DFT results

We ran r²SCAN+rVV10 on CsNaHg₂I₆ [R3̄] and found that its Vzz(Hg) is 51.4 ×10²¹ V/m², its asymmetry parameter of the electric field gradient at Hg is 0.00, its absolute value of the nuclear quadrupole coupling constant of mercury is 481 MHz and its highest ν_NQR(Hg) is 241 MHz.